{"formula": "interstitial H near the interface of nitrided SiO2 on the polar faces of 4H-SiC", "case": "3.5 Å into the amorphous SiO2 from interface 1, the Si face, (0001), of 4H-SiC against nitrided SiO2, bonded to 1 C at charge +1, bonded to 1 Si at charge -1", "xc": "TASK", "remark": "one site in one model; shallow levels aren't counted; its depth differs with its charge", "stable charge state q at EF = EV (4H-SiC) [e]": 1, "stable charge state at the CBM of 4H-SiC [e]": -1}
{"formula": "interstitial H near the interface of Al2O3 on 4H-SiC(0001)", "case": "4.9 Å into the amorphous Al2O3 from interface 1, the Si face, (0001), of 4H-SiC against Al2O3, bonded to 1 O at charge +1, bonded to 2 Al at charge -1", "xc": "TASK", "remark": "one site in one model; shallow levels aren't counted; its depth differs with its charge", "stable charge state q at EF = EV (4H-SiC) [e]": 1, "stable charge state at the CBM of 4H-SiC [e]": -1}